Computed values

HSE06 ΔSCF on r2SCAN+rVV10 geometries gives a C atom (in C3H9Al; bonded to 3 H and Al; C-Al 2.03 Å) of the adsorbed product of the step O-SiMe3* + Al2Me6 → O-Al2Me5* + SiMe4 (earlier: SiMe3(NMe2) binds at O-H and loses NMe2 as HNMe2) on (101) face of alpha-cristobalite SiO2 carrying 4.9 hydroxyls per square nanometre as single silanols (surface coverage 0.61 nm⁻²) (remark: not checked against measurements; the product may have lower forms) a core-level C 1s binding-energy shift (relative to C bonded to 3 H and Al in gaseous Al2Me6) of 0.46 eV.

PBEsol ΔSCF on r2SCAN+rVV10 geometries gives a C atom (bonded to H, O and 2 C) of intact adsorbed iPrOH on clean Ru(0001) (surface coverage 0.99 nm⁻²) (remark: not checked against measurements) a core-level C 1s binding-energy shift (relative to C bonded to H, O and 2 C in gaseous iPrOH, after adding the adsorbate-free surface's work function) of -0.94 eV.

HSE06 ΔSCF on r2SCAN+rVV10 geometries gives a C atom (bonded to 3 H and O; one of 3 alike) of intact adsorbed Si(nPr)(OMe)3 on hydroxylated m-HfO2(-111) slab with 2.3 singly coordinated and 2.3 bridge-bonded OH groups per nm² of surface (surface coverage 0.76 nm⁻²) (remark: not checked against measurements) a core-level C 1s binding-energy shift (relative to C bonded to 3 H and O in gaseous Si(nPr)(OMe)3) of -0.82 eV.